Computed values

amorphous InGaZnO4 of low density (5.24 g/cm³), Zn atom (bonded to 4 O; to 3 O without the defect; 2.45 Å from the defect) at interstitial H (charge -1; as a hydroxyl; nearest metals Zn at 2.5 Å, In at 2.5 Å, In at 2.6 Å, Zn at 2.6 Å and In at 3.6 Å) by r2SCAN (remark: such values missed their lab check; a learned potential made the glass; metals trap two of the electrons, and in HSE06 such forms are almost never as stable as charge +1; includes a lasting rearrangement of the glass) -> ⁶⁷Zn quadrupole coupling C_Q (eQV_zz/h) -12.4 MHz, electric-field-gradient (EFG) asymmetry η 0.57